With r2SCAN, we obtain for Al2Rh2Ni3Ag (P-4m2) (remark: doubtful: it includes the strain energy of another functional's geometry) an energy of mixing ΔE_mix (reference states: Al4Ni3Ag and Rh4Ni3Ag, both in space group P-4m2) of -262.2 meV atom⁻¹.